First-principles data

Within r2SCAN+rVV10, a free-standing (001) film of 6 cation layers cut from tetragonal (P42/nmc) HfO2 (indexed on a 3.6 × 3.6 × 5.2 Å cell, with 1 × (O replaced by NH) on each face per 25 Å² cell) (remark: not checked against measurements; the bare film is only metastable; it may have no barrier to the lower form; only metastable) is found to have a ΔE per O → NH substitution vs. the bare slab (NH<sub>3</sub> in, H<sub>2</sub>O out, negative if favorable) of 0.982 eV.
Within r2SCAN molecular dynamics, the recoil ejection of Al from the surface of O-modified Al(110) (2.2 O nm⁻² added to the bare surface) (kick along the outward normal to Al, 6 Al-Al and 2 Al-O bonds to the surface, 1.29 Å below the highest atom, 0.90 nm² cell at 0 K, one trajectory at 8.335 eV recoil) is found to have a surface-normal KE of Al (t = 7.16 fs) of 6.79 eV, a surface-normal KE of Al (t = 15.94 fs) of 3.84 eV, a surface-normal KE of Al (t = 24.91 fs) of 3.24 eV, a surface-normal KE of Al (t = 36.33 fs) of 2.97 eV, a surface-normal KE of Al (t = 48.25 fs) of 2.75 eV and a surface-normal KE of Al (t = 58.51 fs) of 2.58 eV.
Within HSE06, Cr on Sn's site in rutile SnO2 [P42/mnm] (charge -1, spin 3/2, about D2h symmetry, nucleus: Sn with 6 O at 2.04 to 2.09 Å, 3.68 Å from the atom with the most spin, mean of 4 alike) is found to have a site spin magnetisation (Voronoi-cell integration) of 0.002 electrons, a s-orbital spin population in the atom's PAW sphere of 0.001 electrons and a site-projected net spin of p character (PAW sphere) of 0.001 electrons.
Within r2SCAN, Tc on Zr's site in monoclinic ZrO2 [P21/c] (net spin 0 μB at charge +3 and 1 μB at charge +2) (remark: such values missed their lab check) is found to have a luminescence band width at 0 K for capture of an electron by the defect with charge +3 of 0.50 eV.
the reaction HfH(cyclo[CCHCHCHCH])* → Hf(cyclo[CCHCHCHCH])* + H* on Hf/N-terminated HfN(100) was studied in harmonic transition-state theory on RPBE//rev-vdW-DF2, where its log10 of the forward rate constant in s⁻¹ at 200 °C equals -0.5, its log10 of the forward rate constant in s⁻¹ at 300 °C equals 1.9, its log10 of the forward rate constant in s⁻¹ at 400 °C equals 3.6 and its log10 of the reverse rate coefficient in s⁻¹ per surface site at 300 °C, for unit coverages of the reacting species equals 8.8.
The etch step (*Ge)2(*GeH)GeBr + HBr(g) → (*Ge)2GeBr2 + *GeH2 (HBr breaking the Ge-Ge dimer bond) on H-Ge(100) surface (2×1, 1 H on each dimer atom) (1.28 nm² surface cell) was studied in transition-state theory on HSE06-D3(BJ)//r2SCAN+rVV10 (remark: r2SCAN+rVV10 missed its lab check on barriers), where its log10(r/s⁻¹) for barrier crossing per vacant site from the gas at 1 Torr and 25 °C equals -14.9, its log10(r/s⁻¹) for barrier crossing per vacant site from the gas at 1 Torr and 250 °C equals -7.2, its log10(r/s⁻¹) for barrier crossing per vacant site from the gas at 1 Torr and 600 °C equals -3.0, its log₁₀[k(25 °C)/s⁻¹] for reaction from the adsorbed complex equals -9.8, its log₁₀[k(250 °C)/s⁻¹] for reaction from the adsorbed complex equals -0.1 and its log₁₀[k(600 °C)/s⁻¹] for reaction from the adsorbed complex equals 5.0.
Within LDA on r2SCAN+rVV10 geometries, a free-standing (001) slab of polar orthorhombic (Pca21) ZrO<sub>2</sub> with 6 cation layers (c-axis polar slab, 1×2 periodicity, 2 × (OH⁻ on the positive, H⁺ on the negative face), 1 Nb_Zr and 1 N_O per 53 Å² cell, dopants in the film's middle layers) (remark: not checked against measurements; sensitive to the arrangement of H; its sign can depend on which middle layer the dopants took) is found to have a change in vacuum-level discontinuity on dopant incorporation (surface with positive polarization charge minus surface with negative polarization charge) of -0.01 eV.
The reaction O-V(NMe2)3* + H2O → O-V(NMe2)2(OH)* + HNMe2 (co-reactant's ligand exchange; following O-H* + V(NMe2)4 → O-V(NMe2)3* + HNMe2; the grafted V is bonded to one O of the surface) on α-cristobalite SiO<sub>2</sub>(101) terminated by 4.9 non-geminal single silanol groups per nm² (1.63 nm² surface cell) was studied in r2SCAN+rVV10 (remark: the reference surface isn't in its lowest form; the reference surface relaxed to a lower form), where its lower bound on ν‡ (imaginary mode, absolute value) equals 202 cm^-1.
A Ga atom (bonded to 5 O; 3.25 Å from the defect) at interstitial H (charge +1; as a hydroxyl; nearest metals Ga at 2.2 Å, Ga at 2.4 Å, Ga at 2.5 Å, In at 2.9 Å and Ga at 3.3 Å) in amorphous In-Ga oxide (In:Ga = 1:2) was studied in r2SCAN (remark: such values missed their lab check; a learned potential made the glass), where its NQCC C_Q for Ga-71 equals -13.6 MHz and its asymmetry η<sub>Q</sub> of the quadrupole coupling tensor equals 0.84.
Vacancy-mediated gallium diffusion on the aluminum sublattice in zinc-blende aluminum arsenide [F-43m] (path: the lowest for long-range travel, charge -3) was studied in HSE06 (remark: not checked against measurements), where its migration energy equals 1.90 eV.
A Zn atom (bonded to 4 O at 1.95 to 2.00 Å) (the higher in coupling of 2 such) in amorphous ternary oxide containing indium and zinc in a mole ratio of 1 to 1 (non-defective cell, melt-quench realization 7) was studied in LAK on r2SCAN geometries (remark: such values missed their lab check; a learned potential made the glass), where its ⁶⁷Zn NMR quadrupolar coupling parameter C_Q equals 17.5 MHz.
gaseous W(CO)5(SMe2) (name: pentacarbonyl(dimethyl sulfide)tungsten) was studied in G0W0@ωB97X-D3(BJ)//ωB97X-D3(BJ) (remark: not checked against measurements), where its electron binding energy of occupied level 19, numbered downward from the highest with degenerate levels taken together equals 17.9 eV, its electron binding energy of occupied level 20, numbered downward from the highest with degenerate levels taken together equals 18.4 eV, its electron binding energy of occupied level 21, numbered downward from the highest with degenerate levels taken together equals 18.9 eV, its electron binding energy of occupied level 22, numbered downward from the highest with degenerate levels taken together equals 20.6 eV, its electron binding energy of occupied level 23, numbered downward from the highest with degenerate levels taken together equals 23.7 eV and its electron binding energy of occupied level 24, numbered downward from the highest with degenerate levels taken together equals 26.0 eV.
An In atom (with a share of the trapped electrons; neighbours O at 2.09, 2.16, 2.31 and 2.54 Å; nearest metal In at 2.83 Å; 4.63 Å from the defect) at interstitial H (charge -1; as a hydroxyl; nearest metals In at 2.6 Å, Ga at 2.6 Å, In at 2.7 Å, Ga at 2.8 Å and In at 2.8 Å) in amorphous InGaZnO_x (In/Ga/Zn molar ratio 2/3/1) was studied in r2SCAN (remark: such values missed their lab check, which had only other elements; a learned potential made the glass; metals trap two of the electrons, and in HSE06 such forms are almost never as stable as charge +1; includes a lasting rearrangement of the glass), where its ¹¹⁵In C_Q equals 276 MHz and its asymmetry η<sub>Q</sub> of the quadrupole coupling tensor equals 0.64.
The reaction Se-Se + HBr → Se-Br + H-Se of one molecule with one Se-Se bond in GeSe<sub>2</sub> (amorphous) (one 2.34 Å bond taken as representative, with the attacked Se bonded to 1 Se and 1 Ge and the leaving Se bonded to 1 Se and 1 Ge at an angle of 102° to the bond) was studied in PBE0-D3(BJ) on r2SCAN+rVV10 geometries (remark: a learned potential made the glass; the highest of 2 saddles; the attacked bond doesn't fully break), where its calculated transition-state band gap at Γ equals 2.02 eV.
Within HSE06, a Ga vacancy near the interface of Al2O3 on As-terminated In0.5Ga0.5As(001) (5.4 Å into the In0.5Ga0.5As from interface 1, the upper As-terminated (001) face of In0.5Ga0.5As against Al2O3, at a site bonded to 4 As, Fermi level at the VBM of In0.5Ga0.5As, against α-Ga) (remark: one site in one model; a hybrid's energy for a metal is a doubtful reference; not checked against measurements) is found to have an E^f (q = -2) of 4.09 eV and an E^f (q = -3) of 4.62 eV.
Within ωB97M-V//r2SCAN+rVV10, the reaction HfCl2* + 2 F* → Hf vacancy + HfF2Cl2(g) at a top Hf atom (originally bonded to 6 F; already out on the surface, 6.3 Å from its lattice site) on F-covered monoclinic HfO<sub>2</sub>(-111), 18.3 F atoms/nm² (for a reconstructed variant of the surface, lateral cell area 1.31 nm²) (remark: not checked against measurements; the surface has many rebuilt forms, and lower ones may exist; the surface is metastable, as it has a lower form) is found to have a desorption energy (E<sub>des</sub>) of the etch product of 2.52 eV.